Computed values

Crystal & Symmetry & System & Theory & Remark & Result \\
\hline
bare a-InGaZnO4 surface & - & surface In atom (bonded to 4 O; 0.7 Å below the adsorbate-free surface's top heavy atom) beside reacted GaEt3 (split into C4H10Ga (on O) and C2H5 (on Ga)), at a coverage of 0.86/nm² & r²SCAN on r²SCAN+rVV10 geometries & one small patch, and a learned potential made the glass; other products may be lower & Bader effective charge of indium in the ground state 1.82 e; Bader charge on In in the core-hole state, including the charge of the hole 2.21 e \\
amorphous Al3O3N with one added In atom & - & in the +2 charge state, mean over the most stable site of each cell & DFT (r2SCAN) & a learned potential made the glass & Q_B(In) 1.29 e; total spin moment M_tot 1 μ_B \\
C1 Si1 & F-43m & Si-site In at the (111) ESF, defect charge of -1 & DFT (r2SCAN) & - & Bader charge of In at the site nearest the fault plane 1.27 e; d_min(In–X) at the site nearest the fault plane, X = any neighboring atom 2.128 Å; QTAIM charge of In at a site remote from the fault 1.24 e; nearest-neighbor distance of In far from the fault 2.123 Å \\
zinc blende InP & - & substitutional C impurity at the P site (C_{P}), charge -1, atom: In with 1 C at 2.23 Å and 3 P at 2.61 Å, 2.2 Å from the defect & DFT (r2SCAN) & - & ground-state partial charge on indium from Bader analysis 0.89 e; defect-induced change in the Bader charge on indium 0.07 e \\
single In atom on freestanding 1H-MoTe2 monolayer with one Te vacancy in the top Te layer & - & adsorption site on approach from below & r²SCAN+rVV10 & - & Q_B(In) 0.56 e; Hirshfeld atomic spin moment, In 0.01 μ_B; total spin moment M_tot 1 μ_B; minimum In–Te separation 3.12 Å \\
an extra In atom in amorphous SiO2 of ordinary density, built by bond switching & - & charge +2, mean over cells' lowest sites & DFT (r2SCAN) & the glass is a bond-switching model & Q_B(In) 1.50 e; total spin moment M_tot 1 μ_B \\
Co & P6_3/mmc & cleavage fracture on a (0001) plane decorated with In_Co substitutional defects, Γ_In = 4.78 nm⁻² (1 per 4 primitive 2D cells), cell charge q = 0, cleavage between atomic planes spaced by 1.98 Å, pre-cleavage state with In in the host & DFT-PBEsol & - & net Bader charge of indium 0.36 e; nearest In–Co separation 2.457 Å; local magnetic moment on In 0.09 μ_B; out-of-plane expansion at the sheet 0.23 Å \\
(101)-oriented α-cristobalite SiO2 with a single-silanol surface concentration of 4.9 × 10¹⁴ cm⁻² & - & In atom (bonded to 3 C, and to O of the surface) of intact adsorbed InMe3, at a coverage of 0.61/nm² & r²SCAN on r²SCAN+rVV10 geometries & - & Bader effective charge of indium in the ground state 1.26 e; Bader charge on In in the core-hole state, including the charge of the hole 1.63 e; core-hole-induced increase in the adsorbate's Bader electron count (overestimates CT) 0.09 \\
pristine bixbyite-type In2O3(111) & - & surface In atom (bonded to 5 O, and to Cl of the adsorbate; 1.2 Å below the adsorbate-free surface's top heavy atom) beside the adsorbed product of the step MoO2Cl2 → MoO2Cl* + Cl*, at a coverage of 0.56/nm² & r²SCAN on r²SCAN+rVV10 geometries & the product may have lower forms & Bader effective charge of indium in the ground state 1.88 e; Bader charge on In in the core-hole state, including the charge of the hole 2.30 e \\
O1 Zn1 & P6_3mc & substitutional In on the Zn site at the (10-10) IDB*, defect charge of +1 & DFT (r2SCAN) & - & Bader charge of In at the site nearest the fault plane 1.85 e; d_min(In–X) at the site nearest the fault plane, X = any neighboring atom 2.045 Å; QTAIM charge of In at a site remote from the fault 1.84 e; nearest-neighbor distance of In far from the fault 2.055 Å \\
one In atom on a free-standing 1H-MoSe2 sheet with an O impurity on one Se site of the upper surface & - & adsorption site on approach from below & r²SCAN+rVV10 & - & Q_B(In) 0.65 e; Hirshfeld atomic spin moment, In 0.02 μ_B; total spin moment M_tot 1 μ_B; minimum In–Se separation 2.95 Å \\
interstitial In atom in amorphous hydrogenated silicon carbonitride, a-SiCN:H, containing 39 at.% H & - & in the 0 charge state, mean over the most stable site of each cell & DFT (r2SCAN) & the glass is a bond-switching model & Q_B(In) 0.26 e; total spin moment M_tot 1 μ_B \\